{"formula": "amorphous gallium zinc oxide (Ga:Zn = 2:1 in atomic ratio) with interstitial hydrogen", "case": "charge -1, with H bonded to Ga at 1.55 Å, and 2.68 Å from the nearest O", "xc": "r2SCAN", "remark": "a learned potential made the glass; this method's wavenumbers just missed their lab check", "highest harmonic vibrational frequency of H [cm⁻¹]": 1935, "net atomic charge of H from Bader analysis [e]": -0.38}
{"formula": "Al(C2H5)2F on the Al/Rh-terminated (110) surface of RhAl", "xc": "rev-vdW-DF2", "Al–F bond length in the adsorbate [Å]": 1.84}
{"formula": "SiCl3* → SiCl2* + Cl* on the Si-terminated tetragonal WSi2(112) surface", "xc": "rev-vdW-DF2", "transition-state Si–Cl bond length for the bond being broken [Å]": 2.60, "magnitude of the imaginary vibrational wavenumber at the saddle point, slab kept rigid [cm⁻¹]": 24, "net Bader charge on the adsorbate in the activated complex [e]": -0.67, "ΔE_ZPE‡ for the forward reaction [eV]": -0.02}
{"formula": "LiNbO3 (lithium niobium oxide)", "sg": "R3c, #161", "case": "LiNbO3-type structure, in biaxial tension in (0001), equal strains in the plane, free along its normal", "xc": "r2SCAN", "average in-plane true stress at 0.8% biaxial strain [GPa]": 1.76, "average in-plane true stress at 2% biaxial strain [GPa]": 4.06, "average in-plane true stress at 4% biaxial strain [GPa]": 7.34}